compound; system; theory; remark; result
bare, unpassivated (100) MgO; "I atom (bonded to Si, and to Mg of the surface; one of 2 alike) of intact adsorbed SiH2I2, surface concentration Γ = 0.71 nm⁻²"; r²SCAN+rVV10; -; "I–Si bond length 2.64 angstrom; r(I_ads–Mg_surf) 3.06 angstrom; height z (z = 0 at the top heavy atom of the adsorbate-free surface) 3.1 angstrom"
Ru(0001), with a quarter layer of O in hcp hollows (2×2); "I atom (bonded to Si, and to Ru of the surface; one of 3 alike) of intact adsorbed SiI4, coverage 0.99 per nm²"; r²SCAN+rVV10; at best metastable, as a reacted form is lower; "I–Si bond length 2.70 angstrom; r(I_ads–Ru_surf) 2.76 angstrom; height z (z = 0 at the top heavy atom of the adsorbate-free surface) 1.6 angstrom"
hydroxyl-covered monoclinic HfO₂(1̄11) with OH densities of 2.3 nm⁻² (terminal) and 2.3 nm⁻² (bridging); "I atom (in I3Si; bonded to Si, and to Hf of the surface) of reacted SiI4 (split into I3Si (on Hf and O) and I (on Hf)), surface concentration Γ = 0.76 nm⁻²"; r²SCAN+rVV10; other products may be lower; "I–Si bond length 2.46 angstrom; r(I_ads–Hf_surf) 3.30 angstrom; height z (z = 0 at the top heavy atom of the adsorbate-free surface) 1.6 angstrom"